DFT results

Compound & System & Method & Remark & Result \\
\hline
uncovered (100) face of Si$_{0.5}$Ge$_{0.5}$, reconstructed into asymmetric dimers with primitive (2×2) periodicity & Cl atom (bonded to Mo, and to Si of the surface) of intact adsorbed MoO2Cl2, coverage 0.82 per nm² & r2SCAN ΔSCF on r2SCAN+rVV10 geometries & not checked against measurements; one random arrangement of the alloy; at best metastable, as a reacted form is lower & Cl 2p3/2 binding-energy shift excluding final-state relaxation, relative to Cl bound to Mo in gaseous MoO$_2$Cl$_2$ 0.38 eV \\
4H-SiC(0001) with a full monolayer of hydrogen atop the surface silicon atoms & Cl atom (in ClF, which has no bond to the surface; bonded to F) of reacted ClF3 (split into ClF (with no bond to the surface) and 2 × F (on Si)), coverage 1.02 per nm² & r2SCAN ΔSCF on r2SCAN+rVV10 geometries & not checked against measurements; other products may be lower & initial-state contribution to the chlorine 2p3/2 chemical shift from chlorine with 3 bonded fluorine neighbours in ClF$_3$ vapour -5.23 eV \\